Relaxed structures from a DFT study of a neutral Ga atom on Ge's site in clean Ge(111)-2×2 with adatoms

They can include metastable forms and reference structures, such as a clean host or a free molecule. Learned potentials proposed many of the starting structures, and made any amorphous part.

A slab (GaGe122H12), relaxed in r2SCAN+rVV10 with the first 36 atoms held:
135
Lattice="13.8573 0 0 6.9286 12.0007 0 0 0 30" pbc="T T F"
H 4.619 0 6
H 11.548 0 6
H 1.155 2 6
H 8.083 2 6
H 4.619 4 6
H 11.548 4 6
H 8.083 6 6
H 15.012 6 6
H 4.619 8.001 6
H 11.548 8.001 6
H 8.083 10.001 6
H 15.012 10.001 6
Ge 4.619 0 7.54
Ge 11.548 0 7.54
Ge 1.155 2 7.54
Ge 8.083 2 7.54
Ge 4.619 4 7.54
Ge 11.548 4 7.54
Ge 8.083 6 7.54
Ge 15.012 6 7.54
Ge 4.619 8.001 7.54
Ge 11.548 8.001 7.54
Ge 8.083 10.001 7.54
Ge 15.012 10.001 7.54
Ge 0 0 8.357
Ge 6.929 0 8.357
Ge 3.464 2 8.357
Ge 10.393 2 8.357
Ge 6.929 4 8.357
Ge 13.857 4 8.357
Ge 3.464 6 8.357
Ge 10.393 6 8.357
Ge 6.929 8.001 8.357
Ge 13.857 8.001 8.357
Ge 10.393 10.001 8.357
Ge 17.322 10.001 8.357
Ge 0.005 0.008 10.792
Ge 3.457 2.001 10.792
Ge 10.391 2 10.804
Ge 6.934 4.008 10.793
Ge 13.86 3.992 10.79
Ge 3.466 5.999 10.804
Ge 10.382 5.999 10.792
Ge 6.933 7.991 10.792
Ge 13.862 8.008 10.792
Ge 10.394 10.002 10.803
Ge 17.313 9.998 10.79
Ge 13.862 11.995 10.791
Ge 2.31 0.002 11.63
Ge 5.774 2.002 11.572
Ge 12.703 2 11.627
Ge 9.237 4.001 11.635
Ge 16.163 3.998 11.625
Ge 5.776 5.999 11.634
Ge 12.701 6.001 11.564
Ge 9.238 8.001 11.624
Ge 16.167 7.999 11.63
Ge 5.774 10 11.564
Ge 12.706 10.003 11.627
Ge 16.167 11.997 11.624
Ge 5.778 2.009 13.999
Ge 12.702 5.999 13.99
Ge 5.773 9.999 13.989
Ge 2.308 0.008 14.087
Ge 12.709 2 14.083
Ge 2.306 3.991 14.078
Ge 9.226 4.007 14.093
Ge 5.789 5.992 14.091
Ge 9.233 7.989 14.076
Ge 16.165 8.005 14.087
Ge 12.713 10.003 14.083
Ge 16.162 11.993 14.077
Ge 4.639 0.033 14.864
Ge 8.056 1.992 14.88
Ge 15.009 2.003 14.943
Ge 4.623 3.977 14.88
Ge 11.56 4.029 14.862
Ge 14.979 5.998 14.862
Ge 4.638 8.024 14.861
Ge 11.562 7.979 14.855
Ge 8.052 10 14.856
Ge 15.013 10.002 14.943
Ge 18.488 11.975 14.859
Ge 8.088 6.01 14.963
Ge 4.666 0.087 17.32
Ge 7.982 2.028 17.328
Ge 4.689 3.929 17.328
Ge 11.582 4.077 17.314
Ge 14.92 6.003 17.316
Ge 11.598 7.933 17.306
Ge 4.666 8.068 17.313
Ge 7.993 10.006 17.307
Ge 18.518 11.925 17.311
Ge 15.004 1.997 17.416
Ge 8.077 5.979 17.429
Ge 15.016 9.996 17.415
Ge 10.375 2.002 17.738
Ge 17.313 5.995 17.738
Ge 10.388 10.015 17.736
Ge 6.944 0.004 18.268
Ge 13.851 0.01 18.264
Ge 3.448 2.026 18.258
Ga 6.929 4.025 18.31
Ge 13.851 3.999 18.274
Ge 10.377 6.025 18.256
Ge 6.944 7.997 18.263
Ge 13.856 8.015 18.268
Ge 17.316 10.003 18.269
Ge 10.389 1.997 20.135
Ge 3.48 5.989 20.136
Ge 10.398 9.986 20.128
Ge 6.84 0.157 20.77
Ge 3.631 1.995 20.759
Ge 6.841 3.832 20.776
Ge 13.765 4.146 20.771
Ge 10.554 5.981 20.752
Ge 13.777 7.849 20.759
Ge 6.835 8.14 20.76
Ge 17.484 9.988 20.763
Ge 6.848 11.846 20.755
Ge 9.291 0.097 21.304
Ge 12.591 1.996 21.308
Ge 9.273 3.904 21.325
Ge 16.213 4.101 21.301
Ge 5.671 5.987 21.325
Ge 16.214 7.902 21.312
Ge 9.283 8.089 21.296
Ge 12.592 10.006 21.3
Ge 9.29 11.906 21.296
Ge 12.684 6.015 22.033
Ge 19.62 10.01 22.033
Ge 5.752 2.005 22.064
Ge 10.406 1.999 22.743
Ge 17.306 6.013 22.743
Ge 10.383 10 22.729

A slab (GaGe122H12), relaxed in r2SCAN+rVV10 with the first 36 atoms held:
135
Lattice="13.8573 0 0 6.9286 12.0007 0 0 0 30" pbc="T T F"
H 4.619 0 6
H 11.548 0 6
H 1.155 2 6
H 8.083 2 6
H 4.619 4 6
H 11.548 4 6
H 8.083 6 6
H 15.012 6 6
H 4.619 8.001 6
H 11.548 8.001 6
H 8.083 10.001 6
H 15.012 10.001 6
Ge 4.619 0 7.54
Ge 11.548 0 7.54
Ge 1.155 2 7.54
Ge 8.083 2 7.54
Ge 4.619 4 7.54
Ge 11.548 4 7.54
Ge 8.083 6 7.54
Ge 15.012 6 7.54
Ge 4.619 8.001 7.54
Ge 11.548 8.001 7.54
Ge 8.083 10.001 7.54
Ge 15.012 10.001 7.54
Ge 0 0 8.357
Ge 6.929 0 8.357
Ge 3.464 2 8.357
Ge 10.393 2 8.357
Ge 6.929 4 8.357
Ge 13.857 4 8.357
Ge 3.464 6 8.357
Ge 10.393 6 8.357
Ge 6.929 8.001 8.357
Ge 13.857 8.001 8.357
Ge 10.393 10.001 8.357
Ge 17.322 10.001 8.357
Ge 13.86 0.012 10.793
Ge 3.461 1.998 10.793
Ge 10.383 2.018 10.797
Ge 6.956 4.006 10.786
Ge 13.859 3.992 10.792
Ge 3.471 5.999 10.806
Ge 10.374 5.98 10.786
Ge 6.936 7.988 10.793
Ge 13.861 8.003 10.793
Ge 10.391 9.994 10.806
Ge 17.31 10.004 10.793
Ge 13.864 11.995 10.792
Ge 2.308 0.001 11.63
Ge 9.239 0.009 11.631
Ge 5.779 2.008 11.57
Ge 12.694 2.004 11.631
Ge 16.164 3.999 11.627
Ge 5.782 5.994 11.633
Ge 12.693 6 11.57
Ge 9.24 7.99 11.633
Ge 16.167 8.002 11.63
Ge 5.773 10.002 11.563
Ge 12.704 10.002 11.627
Ge 9.237 4.002 11.665
Ge 5.785 1.983 13.999
Ge 12.712 5.982 13.999
Ge 19.628 10.006 13.989
Ge 2.303 0.005 14.087
Ge 12.714 2.017 14.09
Ge 2.312 3.99 14.084
Ga 9.234 4.007 14.092
Ge 5.798 6.009 14.092
Ge 9.218 7.984 14.092
Ge 16.166 8.008 14.087
Ge 12.71 9.994 14.084
Ge 16.146 11.999 14.09
Ge 4.626 0.024 14.858
Ge 8.057 2.025 14.856
Ge 15.012 2.002 14.941
Ge 4.643 3.976 14.851
Ge 11.539 4.035 14.856
Ge 8.093 5.984 14.947
Ge 14.988 6.006 14.858
Ge 11.557 7.968 14.852
Ge 18.49 8.035 14.857
Ge 8.046 10.006 14.857
Ge 15.01 10.002 14.941
Ge 18.483 11.989 14.852
Ge 4.661 0.076 17.312
Ge 7.984 1.991 17.3
Ge 4.667 3.926 17.305
Ge 11.605 4.082 17.3
Ge 14.925 6.001 17.312
Ge 11.588 7.922 17.305
Ge 18.52 8.083 17.31
Ge 7.99 10.004 17.31
Ge 18.514 11.935 17.304
Ge 15.011 2.005 17.415
Ge 8.073 6.018 17.408
Ge 15.008 10.004 17.414
Ge 10.383 2.018 17.737
Ge 17.322 6.008 17.743
Ge 10.387 10.004 17.743
Ge 6.926 0.001 18.288
Ge 13.852 0.016 18.27
Ge 3.456 2.009 18.271
Ge 6.935 4.014 18.268
Ge 13.858 4.003 18.288
Ge 10.378 6.002 18.268
Ge 6.924 8.008 18.291
Ge 13.854 8.012 18.271
Ge 17.311 10.013 18.27
Ge 10.388 2.01 20.134
Ge 17.318 6.01 20.138
Ge 10.387 10.009 20.138
Ge 6.836 0.154 20.783
Ge 3.627 2.005 20.769
Ge 6.842 3.863 20.766
Ge 13.771 4.157 20.784
Ge 10.555 6.007 20.766
Ge 13.772 7.862 20.769
Ge 6.835 8.163 20.784
Ge 17.485 10.008 20.768
Ge 20.698 11.863 20.768
Ge 9.285 0.105 21.305
Ge 12.588 2.012 21.305
Ge 9.286 3.918 21.308
Ge 16.217 4.105 21.309
Ge 5.662 6.013 21.308
Ge 16.216 7.918 21.308
Ge 9.283 8.103 21.308
Ge 12.587 10.009 21.309
Ge 9.285 11.917 21.308
Ge 5.763 2.021 22.039
Ge 12.69 6.02 22.039
Ge 19.616 10.027 22.045
Ge 10.387 2.01 22.743
Ge 17.32 6.012 22.743
Ge 10.384 10.007 22.743

A slab (GaGe122H12), relaxed in r2SCAN+rVV10 with the first 36 atoms held:
135
Lattice="13.8573 0 0 6.9286 12.0007 0 0 0 30" pbc="T T F"
H 4.619 0 6
H 11.548 0 6
H 1.155 2 6
H 8.083 2 6
H 4.619 4 6
H 11.548 4 6
H 8.083 6 6
H 15.012 6 6
H 4.619 8.001 6
H 11.548 8.001 6
H 8.083 10.001 6
H 15.012 10.001 6
Ge 4.619 0 7.54
Ge 11.548 0 7.54
Ge 1.155 2 7.54
Ge 8.083 2 7.54
Ge 4.619 4 7.54
Ge 11.548 4 7.54
Ge 8.083 6 7.54
Ge 15.012 6 7.54
Ge 4.619 8.001 7.54
Ge 11.548 8.001 7.54
Ge 8.083 10.001 7.54
Ge 15.012 10.001 7.54
Ge 0 0 8.357
Ge 6.929 0 8.357
Ge 3.464 2 8.357
Ge 10.393 2 8.357
Ge 6.929 4 8.357
Ge 13.857 4 8.357
Ge 3.464 6 8.357
Ge 10.393 6 8.357
Ge 6.929 8.001 8.357
Ge 13.857 8.001 8.357
Ge 10.393 10.001 8.357
Ge 17.322 10.001 8.357
Ge 0.011 0.007 10.793
Ge 6.924 0.008 10.785
Ge 3.474 1.998 10.786
Ge 10.39 1.999 10.805
Ge 6.925 3.991 10.786
Ge 13.867 3.991 10.792
Ge 3.467 5.996 10.805
Ge 10.381 5.994 10.793
Ge 6.931 7.987 10.792
Ge 13.86 8.012 10.793
Ge 10.395 10.003 10.805
Ge 17.31 10.004 10.793
Ge 2.314 0.008 11.636
Ge 9.227 0.002 11.632
Ge 5.773 2.002 11.593
Ge 12.703 2.001 11.626
Ge 2.314 3.993 11.632
Ge 9.229 4 11.636
Ge 5.778 5.993 11.632
Ge 12.702 6.002 11.563
Ge 9.237 8.001 11.626
Ge 16.166 8.001 11.628
Ge 12.707 10.011 11.632
Ge 19.63 10.002 11.563
Ga 5.776 1.997 13.987
Ge 12.705 6 13.987
Ge 5.773 9.999 13.987
Ge 9.237 0.009 14.092
Ge 12.718 1.999 14.083
Ge 2.318 4.002 14.092
Ge 9.241 3.991 14.097
Ge 5.768 5.994 14.093
Ge 9.232 7.987 14.083
Ge 16.16 8.013 14.086
Ge 12.696 10.007 14.092
Ge 9.245 11.993 14.097
Ge 4.641 0.051 14.852
Ge 1.162 2.004 14.937
Ge 8.028 2.006 14.852
Ge 4.643 3.959 14.853
Ge 11.57 4.035 14.856
Ge 8.077 5.996 14.937
Ge 14.975 6.008 14.857
Ge 11.561 7.974 14.855
Ge 18.488 8.036 14.858
Ge 8.042 9.998 14.856
Ge 15.004 10.015 14.938
Ge 18.493 11.976 14.855
Ge 4.657 0.073 17.302
Ge 8.002 2.004 17.302
Ge 4.657 3.934 17.301
Ge 11.592 4.079 17.309
Ge 14.922 6.006 17.31
Ge 11.589 7.927 17.307
Ge 18.517 8.082 17.31
Ge 7.993 10.002 17.309
Ge 18.519 11.929 17.307
Ge 1.157 2.003 17.41
Ge 8.08 6 17.41
Ge 15.008 10.008 17.411
Ge 10.388 2.009 17.745
Ge 17.317 6.009 17.747
Ge 10.388 10.008 17.745
Ge 6.924 0.008 18.271
Ge 13.856 0.014 18.27
Ge 3.46 2.009 18.268
Ge 6.924 4.009 18.268
Ge 13.859 4.002 18.276
Ge 10.381 6.008 18.27
Ge 6.927 8 18.276
Ge 13.854 8.018 18.272
Ge 17.308 10.012 18.273
Ge 10.387 2.009 20.141
Ge 17.316 6.01 20.142
Ge 10.391 10.011 20.141
Ge 6.838 0.158 20.771
Ge 3.627 2.007 20.766
Ge 6.842 3.863 20.766
Ge 13.767 4.158 20.776
Ge 10.557 6.005 20.768
Ge 13.77 7.862 20.77
Ge 6.838 8.158 20.775
Ge 17.485 10.008 20.77
Ge 20.701 11.861 20.768
Ge 9.285 0.105 21.302
Ge 12.591 2.011 21.301
Ge 9.286 3.917 21.307
Ge 16.215 4.105 21.302
Ge 5.66 6.012 21.302
Ge 16.213 7.921 21.309
Ge 9.285 8.103 21.3
Ge 12.589 10.014 21.302
Ge 9.287 11.918 21.307
Ge 5.764 2.019 22.038
Ge 12.692 6.019 22.039
Ge 19.621 10.019 22.04
Ge 10.393 2.01 22.745
Ge 17.315 6.014 22.745
Ge 10.384 10.006 22.745

A slab (GaGe122H12, net moment 1 μB), relaxed in r2SCAN+rVV10 with the first 36 atoms held:
135
Lattice="13.8573 0 0 6.9286 12.0007 0 0 0 30" pbc="T T F"
H 4.619 0 6
H 11.548 0 6
H 1.155 2 6
H 8.083 2 6
H 4.619 4 6
H 11.548 4 6
H 8.083 6 6
H 15.012 6 6
H 4.619 8.001 6
H 11.548 8.001 6
H 8.083 10.001 6
H 15.012 10.001 6
Ge 4.619 0 7.54
Ge 11.548 0 7.54
Ge 1.155 2 7.54
Ge 8.083 2 7.54
Ge 4.619 4 7.54
Ge 11.548 4 7.54
Ge 8.083 6 7.54
Ge 15.012 6 7.54
Ge 4.619 8.001 7.54
Ge 11.548 8.001 7.54
Ge 8.083 10.001 7.54
Ge 15.012 10.001 7.54
Ge 0 0 8.357
Ge 6.929 0 8.357
Ge 3.464 2 8.357
Ge 10.393 2 8.357
Ge 6.929 4 8.357
Ge 13.857 4 8.357
Ge 3.464 6 8.357
Ge 10.393 6 8.357
Ge 6.929 8.001 8.357
Ge 13.857 8.001 8.357
Ge 10.393 10.001 8.357
Ge 17.322 10.001 8.357
Ge 13.86 0.01 10.792
Ge 3.456 2.001 10.792
Ge 10.391 2.001 10.803
Ge 6.934 4.009 10.792
Ge 13.86 3.992 10.792
Ge 3.464 6 10.803
Ge 10.383 6 10.792
Ge 6.932 7.995 10.792
Ge 13.861 8.008 10.792
Ge 10.393 10.002 10.803
Ge 17.312 10.002 10.792
Ge 13.863 11.994 10.792
Ge 2.309 0.001 11.626
Ge 9.238 -0.001 11.631
Ge 5.775 2 11.563
Ge 12.701 2 11.628
Ge 2.308 3.998 11.626
Ge 9.238 4 11.63
Ge 5.776 6 11.626
Ge 12.702 6 11.564
Ge 9.238 8 11.624
Ge 16.167 8.001 11.623
Ge 5.774 10.001 11.564
Ge 12.705 10.001 11.626
Ge 5.78 2 13.989
Ge 12.699 5.995 13.99
Ge 19.628 10.006 13.99
Ge 2.303 0.008 14.083
Ge 12.702 2 14.085
Ge 9.237 4.006 14.088
Ge 16.161 3.992 14.083
Ge 5.784 6.003 14.083
Ge 9.235 7.997 14.079
Ge 16.164 8.004 14.079
Ge 12.712 9.999 14.083
Ge 16.166 11.995 14.088
Ge 4.636 0.027 14.851
Ge 8.054 1.999 14.867
Ge 15.005 1.999 14.933
Ge 4.636 3.972 14.85
Ge 11.564 4.027 14.872
Ge 8.087 6.002 14.932
Ge 14.98 5.999 14.855
Ge 4.636 8.028 14.855
Ge 11.564 7.971 14.855
Ge 8.051 10 14.855
Ge 15.016 9.997 14.933
Ge 18.492 11.973 14.873
Ge 4.663 0.068 17.308
Ge 8.025 2.001 17.319
Ge 4.663 3.933 17.307
Ge 11.582 4.063 17.323
Ge 14.919 5.997 17.31
Ge 11.59 7.918 17.31
Ge 18.517 8.084 17.311
Ge 7.991 10.006 17.311
Ge 18.511 11.939 17.324
Ge 14.986 2.001 17.402
Ge 8.095 6.014 17.402
Ge 15.023 9.989 17.403
Ge 17.319 6.005 17.729
Ge 10.39 9.993 17.729
Ge 10.401 2 17.845
Ge 3.442 2 18.22
Ge 6.941 4.013 18.234
Ge 13.87 11.988 18.235
Ge 13.855 0.004 18.278
Ge 13.855 3.996 18.277
Ge 10.39 5.996 18.278
Ge 6.931 7.995 18.263
Ge 13.86 8.006 18.264
Ge 17.318 10.004 18.28
Ge 17.303 6.028 20.127
Ge 10.374 9.998 20.127
Ge 10.392 2.009 20.216
Ge 6.952 0.004 20.737
Ge 3.478 2.007 20.722
Ge 6.949 4.005 20.736
Ge 13.747 4.123 20.778
Ge 10.544 5.992 20.777
Ge 13.767 7.841 20.767
Ge 6.843 8.168 20.767
Ge 17.472 10.022 20.78
Ge 20.673 11.886 20.778
Ge 16.188 4.138 21.305
Ge 5.642 6.042 21.302
Ge 16.212 7.927 21.29
Ge 9.286 8.085 21.285
Ge 12.57 9.966 21.303
Ge 9.256 11.875 21.311
Ge 9.337 0.1 21.448
Ge 12.594 2.003 21.41
Ge 9.334 3.912 21.448
Ge 5.785 2.003 21.469
Ge 12.693 5.994 22.017
Ge 19.623 10.01 22.018
Ge 17.309 6.022 22.738
Ge 10.381 9.983 22.738
Ga 10.427 2.005 22.887

A slab (GaGe122H12, net moment 1 μB), relaxed in r2SCAN+rVV10 with the first 36 atoms held:
135
Lattice="13.8573 0 0 6.9286 12.0007 0 0 0 30" pbc="T T F"
H 4.619 0 6
H 11.548 0 6
H 1.155 2 6
H 8.083 2 6
H 4.619 4 6
H 11.548 4 6
H 8.083 6 6
H 15.012 6 6
H 4.619 8.001 6
H 11.548 8.001 6
H 8.083 10.001 6
H 15.012 10.001 6
Ge 4.619 0 7.54
Ge 11.548 0 7.54
Ge 1.155 2 7.54
Ge 8.083 2 7.54
Ge 4.619 4 7.54
Ge 11.548 4 7.54
Ge 8.083 6 7.54
Ge 15.012 6 7.54
Ge 4.619 8.001 7.54
Ge 11.548 8.001 7.54
Ge 8.083 10.001 7.54
Ge 15.012 10.001 7.54
Ge 0 0 8.357
Ge 6.929 0 8.357
Ge 3.464 2 8.357
Ge 10.393 2 8.357
Ge 6.929 4 8.357
Ge 13.857 4 8.357
Ge 3.464 6 8.357
Ge 10.393 6 8.357
Ge 6.929 8.001 8.357
Ge 13.857 8.001 8.357
Ge 10.393 10.001 8.357
Ge 17.322 10.001 8.357
Ge 13.861 0.009 10.792
Ge 3.455 2 10.791
Ge 10.392 2 10.803
Ge 6.935 4.009 10.792
Ge 13.859 3.992 10.791
Ge 3.465 5.999 10.804
Ge 10.383 6 10.792
Ge 6.931 7.996 10.793
Ge 13.862 8.008 10.791
Ge 10.394 10.002 10.804
Ge 17.312 10.002 10.792
Ge 13.863 11.994 10.791
Ge 2.309 0.001 11.626
Ge 9.238 -0.001 11.63
Ge 5.774 2 11.561
Ge 12.702 1.999 11.628
Ge 2.307 3.997 11.625
Ge 9.239 4 11.629
Ge 5.776 6.001 11.626
Ge 12.702 6 11.562
Ge 9.237 8 11.625
Ge 16.167 8 11.625
Ge 12.706 10.001 11.625
Ge 19.63 10.003 11.566
Ge 5.778 2 13.986
Ge 12.7 5.996 13.987
Ge 19.626 10.008 13.994
Ge 2.305 0.007 14.084
Ge 12.703 2 14.085
Ge 9.237 4.006 14.087
Ge 16.158 3.99 14.082
Ge 5.786 6.002 14.083
Ge 9.235 7.995 14.08
Ge 16.164 8.002 14.081
Ge 12.716 9.999 14.082
Ge 16.165 11.994 14.088
Ge 4.633 3.972 14.846
Ge 4.638 0.026 14.852
Ge 8.052 1.999 14.862
Ge 15.005 1.996 14.936
Ge 11.565 4.028 14.868
Ge 8.089 6 14.937
Ge 14.979 5.997 14.857
Ge 4.637 8.027 14.854
Ge 11.566 7.974 14.851
Ge 8.051 9.999 14.854
Ge 15.018 9.995 14.936
Ge 18.489 11.977 14.879
Ge 4.665 0.067 17.309
Ge 7.995 2.008 17.315
Ge 4.652 3.937 17.3
Ge 11.592 4.09 17.319
Ge 14.918 5.992 17.313
Ge 11.592 7.929 17.303
Ge 18.523 8.087 17.308
Ge 7.984 10.005 17.309
Ge 18.497 11.962 17.336
Ge 14.986 1.993 17.408
Ge 8.102 6.007 17.407
Ge 15.029 9.981 17.408
Ge 17.317 6.012 17.727
Ge 10.384 9.997 17.728
Ge 10.371 2.051 17.815
Ge 3.443 1.997 18.221
Ge 6.92 4.017 18.24
Ge 13.874 11.98 18.237
Ge 13.859 3.989 18.285
Ge 10.402 6.017 18.285
Ge 6.935 7.989 18.259
Ge 13.86 8.001 18.266
Ge 17.325 10.005 18.284
Ge 20.778 12 18.286
Ge 17.282 5.996 20.124
Ge 10.402 9.991 20.125
Ge 10.5 1.821 20.18
Ge 3.472 1.979 20.725
Ge 6.944 3.987 20.743
Ge 13.902 11.994 20.741
Ge 13.735 4.095 20.787
Ge 10.567 5.986 20.785
Ge 13.786 7.823 20.77
Ge 6.858 8.133 20.762
Ge 17.515 9.952 20.783
Ge 6.846 11.821 20.787
Ga 9.356 3.891 21.225
Ge 16.182 4.107 21.31
Ge 5.633 6.013 21.279
Ge 16.219 7.895 21.299
Ge 9.308 8.068 21.267
Ge 12.593 9.948 21.304
Ge 9.275 11.848 21.319
Ge 9.384 0.022 21.422
Ge 12.627 1.928 21.404
Ge 5.781 1.987 21.447
Ge 12.708 5.989 22.021
Ge 5.792 9.963 22.036
Ge 3.464 5.994 22.735
Ge 10.397 9.955 22.735
Ge 10.387 2.039 22.768

A slab (GaGe122H12, net moment 1 μB), relaxed in r2SCAN+rVV10 with the first 36 atoms held:
135
Lattice="13.8573 0 0 6.9286 12.0007 0 0 0 30" pbc="T T F"
H 4.619 0 6
H 11.548 0 6
H 1.155 2 6
H 8.083 2 6
H 4.619 4 6
H 11.548 4 6
H 8.083 6 6
H 15.012 6 6
H 4.619 8.001 6
H 11.548 8.001 6
H 8.083 10.001 6
H 15.012 10.001 6
Ge 4.619 0 7.54
Ge 11.548 0 7.54
Ge 1.155 2 7.54
Ge 8.083 2 7.54
Ge 4.619 4 7.54
Ge 11.548 4 7.54
Ge 8.083 6 7.54
Ge 15.012 6 7.54
Ge 4.619 8.001 7.54
Ge 11.548 8.001 7.54
Ge 8.083 10.001 7.54
Ge 15.012 10.001 7.54
Ge 0 0 8.357
Ge 6.929 0 8.357
Ge 3.464 2 8.357
Ge 10.393 2 8.357
Ge 6.929 4 8.357
Ge 13.857 4 8.357
Ge 3.464 6 8.357
Ge 10.393 6 8.357
Ge 6.929 8.001 8.357
Ge 13.857 8.001 8.357
Ge 10.393 10.001 8.357
Ge 17.322 10.001 8.357
Ge 13.859 0.01 10.792
Ge 3.452 2.001 10.79
Ge 10.392 2.001 10.804
Ge 6.936 4.008 10.792
Ge 13.859 3.991 10.792
Ge 3.465 6 10.804
Ge 10.383 5.999 10.792
Ge 6.934 7.992 10.79
Ge 13.863 8.01 10.79
Ge 10.393 10.002 10.804
Ge 17.312 10.004 10.792
Ge 13.864 11.994 10.792
Ge 2.307 0.001 11.626
Ge 9.239 0 11.635
Ge 5.771 2 11.557
Ge 12.7 2 11.634
Ge 9.239 3.999 11.635
Ge 16.164 3.999 11.626
Ge 5.776 5.999 11.626
Ge 12.704 6.003 11.559
Ge 9.239 7.999 11.625
Ge 16.168 8.002 11.624
Ge 5.776 9.998 11.558
Ge 12.705 10.002 11.626
Ge 5.777 2 13.981
Ge 12.701 5.998 13.982
Ge 19.63 10.002 13.982
Ge 2.301 0.008 14.083
Ge 9.241 0 14.094
Ge 12.695 2 14.092
Ge 9.241 4 14.094
Ge 16.158 3.992 14.084
Ge 5.785 6.001 14.084
Ge 9.236 7.995 14.081
Ge 16.165 8.006 14.08
Ge 12.714 10 14.083
Ge 4.634 0.028 14.847
Ge 4.634 3.971 14.847
Ge 8.041 1.999 14.874
Ge 15.001 1.999 14.933
Ge 11.57 4.038 14.88
Ge 8.089 5.998 14.933
Ge 14.979 6.001 14.853
Ge 4.638 8.027 14.853
Ge 11.567 7.972 14.853
Ge 8.05 9.998 14.853
Ge 15.018 10.001 14.933
Ge 18.499 11.961 14.879
Ge 4.651 0.065 17.305
Ge 8.027 2.002 17.328
Ge 4.651 3.936 17.304
Ge 11.579 4.061 17.333
Ge 14.925 6.004 17.31
Ge 11.592 7.929 17.309
Ge 4.662 8.073 17.31
Ge 7.997 10 17.31
Ge 18.509 11.941 17.331
Ge 14.978 2.001 17.406
Ge 8.098 6.01 17.406
Ge 15.027 9.994 17.405
Ga 10.402 1.998 17.692
Ge 17.317 6.005 17.726
Ge 10.389 9.993 17.726
Ge 3.437 2 18.212
Ge 6.93 4.003 18.21
Ge 13.859 11.999 18.208
Ge 13.85 4.011 18.257
Ge 10.404 6.002 18.256
Ge 6.932 7.992 18.258
Ge 13.862 8.01 18.259
Ge 17.332 10 18.256
Ge 6.922 11.991 18.257
Ge 10.398 2.014 20.134
Ge 17.303 6.029 20.127
Ge 10.374 10.001 20.128
Ge 6.931 0.008 20.715
Ge 3.469 2.009 20.717
Ge 6.927 4.004 20.716
Ge 13.749 4.145 20.76
Ge 10.564 6.013 20.759
Ge 13.769 7.844 20.762
Ge 6.844 8.168 20.762
Ge 17.492 10.006 20.759
Ge 20.674 11.866 20.76
Ge 9.346 0.112 21.323
Ge 12.577 2.005 21.309
Ge 9.343 3.904 21.328
Ge 16.187 4.14 21.309
Ge 5.64 6.047 21.31
Ge 16.21 7.928 21.294
Ge 9.285 8.088 21.291
Ge 12.569 9.964 21.31
Ge 9.255 11.877 21.314
Ge 5.776 2.004 21.467
Ge 12.698 6 22.027
Ge 19.626 10.007 22.027
Ge 17.307 6.023 22.747
Ge 10.379 9.987 22.747
Ge 10.408 2.005 22.805
